Computed values

low-density a-InGaZnO4 model with ρ = 5.24 g·cm⁻³, O atom (bonded to 1 In, 1 Ga and 1 Zn; 3.48 Å from the defect) at an O vacancy holding one H (charge +1; as H on metal; the missing O was bonded to 2 Ga and 2 Zn; nearest metals Ga at 1.8 Å, Ga at 1.9 Å, Zn at 2.6 Å, Zn at 3.3 Å and Zn at 3.6 Å); r2SCAN (remark: not checked against measurements; a learned potential made the glass; without the cell's charged background, about 0.2 eV higher per unit of positive charge; with the core hole its sign may differ); O 1s binding energy shift in the initial-state approximation, relative to the O mean in the pristine film -0.43 eV; initial-state O 1s core-level binding energy shift relative to the same atom in the defect-free structure -0.09 eV